DFT results

* rhombohedral KAtF₂ in No. 166: r²SCAN + spin-orbit coupling spin splitting ΔEVB 0.00 meV, spin-splitting parameter α of the valence band 0.00 eV Å, conduction band spin-splitting energy 0.00 meV, conduction band spin splitting parameter αc 0.00 eV Å
* monoclinic CoRh₆Pd in No. 12: DFT (r2SCAN) largest sphere-integrated spin magnetic moment 2.27 μB
* triclinic C₆H₁₈Cl₄CoN₂ in No. 2: r²SCAN+rVV10 ⟨q_Bader⟩(N) -1.13 e, ⟨q_Bader⟩(H) 0.18 e, ⟨q_Bader⟩(Co) 1.15 e, ⟨q_Bader⟩(C) 0.11 e, ⟨q_Bader⟩(Cl) -0.69 e
* GaVO3 in Pnma: r²SCAN+U mean local plus induced spin moment per V atom 2 μB
* hexagonal Ir₆Ga₃Sn₂B₂ in No. 189: DFT (r2SCAN) mean Bader basin volume V_Bader of Ir 18.8 Å^3, mean Bader basin volume V_Bader of Ga 12.3 Å^3, mean Bader basin volume V_Bader of Sn 17.2 Å^3, mean Bader basin volume V_Bader of B 6.0 Å^3
* orthorhombic copper(II) selenide (CuSe) in No. 63: r²SCAN+rVV10 Fermi-level DOS projected onto Cu 3d orbitals (per eV per Cu atom) 0.32, Fermi-level DOS projected onto Se 4p orbitals (per eV per Se atom) 0.48
* tetragonal MgNiPdF₆ in No. 102: hybrid DFT (HSE06) calculated E_gap 3.9 eV
* monoclinic Cs₂CoAt₄ in No. 11: r²SCAN+rVV10 magnitude of ms(Co) with SOC 2.38 μB